the step in which adsorbed CH2ICO and adsorbed O react to give adsorbed CHICO and adsorbed OH on Ru(0001) was studied in harmonic transition-state theory on optB88-vdW//rev-vdW-DF2 (remark: the same calculation in rev-vdW-DF2 missed its lab check on barriers; the barrier may be too low, as DFT didn't follow the whole path; a reactant or product has no intact minimum), where its log10 of the backward rate constant in s⁻¹ (300 °C, per site at unit coverages) equals -0.9.
Within harmonic transition-state theory on rev-vdW-DF2, the dissociation of adsorbed HF into adsorbed F and H on N/Ti-terminated TiN(100) (remark: this method missed its lab check on barriers; no saddle, as the path falls straight to the products; a reactant or product has no intact minimum) is found to have a log10 of the backward rate constant in s⁻¹ (300 °C, per site at unit coverages) of 5.3.
Mo(NH)Cl4* → Mo(NH)Cl3* + Cl* on the Mo/N-terminated β-Mo2N(001) surface was studied in harmonic transition-state theory on RPBE//rev-vdW-DF2 (remark: the program warned about an electronic state), where its log10 of the backward rate constant in s⁻¹ (300 °C, per site at unit coverages) equals 6.1.
the reaction Mo(N(CH3)2)* + H* → Mo* + HN(CH3)2* on Mo(111) was studied in harmonic transition-state theory on rev-vdW-DF2 (remark: this method missed its lab check on barriers), where its log10 of the backward rate constant in s⁻¹ (300 °C, per site at unit coverages) equals 8.1.